r²SCAN run on BiHgSrNa in F4̄3m, -3% biaxial strain in the (001) plane (remark: doubtful) finished: directional harmonic mean hole mass ⟨1/m_h*⟩⁻¹ = 0.174 m0
PET-MAD-S 1.6 (machine-learned potential) run on SnAg₂BeSe₄ in I4̄2m, +1% biaxial strain in the (001) plane finished: energy relative to the unstrained structure = 1.020 meV per atom, mean in-plane stress (negative in compression) = 0.658 GPa